Compound & Space group & Case & Method & Remark & Result \\
\hline
Ag₂K₂GeSe₄ & Fddd, No. 70 & (001) surface plane, d_slab = 10.7 Å & rSCAN & - & IP 5.05 eV \\
BaSn₂Ge₂ (barium tin germanide) & I4/mmm, No. 139 & point defect Ca_Ba, 1 out of 5 & rev-vdW-DF2 & doubtful: it includes the strain energy of another functional's geometry & substitutional energy 1.02 eV \\
Ag₄TeO₄S & P2₁3, No. 198 & point defect As_O (site 2 of 2), 1 out of 16 & r2SCAN & - & unit cell dimension a 8.820 Å; mean dopant–nearest-neighbour distance 2.289 Å; lattice volume change on a per-atom basis 2.638 % \\
Ca₅MgS₆ (calcium magnesium sulfide) & C2/m, No. 12 & point defect In_Ca (site 1 of 3), In doping level: 5% & TM & - & net spin magnetic moment per cell 1 Bohr magnetons; maximum local spin moment 0.343 Bohr magnetons \\
Mo₂WTiSe₄Te₄ & Cm, No. 8 & - & vdW-DF2 & - & V/N 26.9 Å3/atom \\
Mg6GaAl & P4/mmm & neutral Ga-on-Al antisite, 64-atom cell, from the pure elements & r2SCAN+D3(BJ) & - & defect formation enthalpy ΔHf -0.41 eV \\
Y₃La₂SbO₈I₂ & I4mm, No. 107 & - & HSE06 & - & mass per unit volume 5.790 g cm⁻³; average distance from each atom to its closest neighbor 2.369 Å; unit cell dimension a 5.602 Å; c 19.16 Å; average distance between Y and its 4 nearest neighbours 2.200 Å; average distance between Sb and its 4 nearest neighbours 2.111 Å \\
Hf₂Ta₂C₃ (hafnium tantalum carbide) & R3m, No. 160 & neutral point defect Hfᵢ, 28-atom supercell & AM05 & doubtful: the average over energy may be far from the value at the Fermi level itself, and can even change the other way & density of electronic states g(E) within roughly 0.4 eV on either side of the Fermi level 0.439 states/eV per atom \\
MgZn₁₄Si₁₃O₄₂ & R3, No. 146 & - & CAM-B3LYP & - & theoretical largest spacing between adjacent energy levels near the Fermi level 6.099 eV; maximum local spin moment 0.273 Bohr magnetons \\
CaScSb (calcium scandium antimonide) & P4/nmm, No. 129 & neutral point defect Xeᵢ, 24-atom supercell, referenced to the pure elements & HSE06 & doubtful: it includes the strain energy of another functional's geometry & defect formation enthalpy ΔHf 5.50 eV \\
La-Cu-Ga compound LaCuGa & P6̄2m, No. 189 & - & r2SCAN & - & V/N 20.8 Å3/atom \\
Ba₂SnTiO₆ (barium tin titanium oxide) & Fm3̄m, No. 225 & point defect P_O, P doping level: 16.7% & WC & - & theoretical E_LUMO − E_HOMO 0.000 eV \\
Ir₃Si (iridium silicide) & I4/mcm, No. 140 & point defect Co_Si, 1 out of 8 & HSE03 & - & density of electronic states g(E) within roughly 0.4 eV on either side of the Fermi level 0.453 states/eV per atom; electron spin polarization in an energy window around EF 5.41 %; net spin magnetic moment per cell 3.745 Bohr magnetons; maximum local spin moment 2.604 Bohr magnetons \\
Ti5S4 & I4/m & Cl substituting for S, 1 in 12 & LDA & - & density of electronic states g(E) within roughly 0.4 eV on either side of the Fermi level 0.729 states/eV per atom \\
K2H2MnOF5 & P21/m & N substituting for O, 1 in 4 & HSE06 & not the ground state & substitutional energy 4.50 eV \\
Ti-Cu-Ga compound Ti₃Cu₂Ga & P4/mmm, No. 123 & - & HSE12s & - & theoretical band gap 0.00 eV \\